HSE predicts that K$_{3}$MoO(SH)S$_{3}$ (space group Pmn2$_{1}$) has a calculated band gap of 2.79 eV.

HSE gives C$_{4}$H$_{20}$B$_{6}$N$_{2}$O$_{14}$ (space group P$\bar{1}$) a calculated band gap of 7.39 eV.

HSE predicts that Ni$_{2}$Pt$_{3}$ (space group R$\bar{3}$m) has a calculated band gap of 0.00 eV.

r²SCAN predicts that VFePt (space group Cmcm) has a calculated band gap of 0.00 eV.

HSE gives Cs$_{3}$Y(BO$_{3}$)$_{2}$ (space group P$\bar{3}$m1) a calculated band gap of 4.35 eV.

HSE predicts that Tb$_{2}$GeNbN$_{5}$ (space group Cmc2$_{1}$) (remark: 4f levels left out) has a calculated band gap of 1.04 eV.

HSE gives LiBaClF$_{2}$ (space group Cmcm) a calculated band gap of 7.73 eV.

HSE predicts that La$_{2}$(CN$_{2}$)NBr (space group Cmmm) has a calculated band gap of 2.63 eV.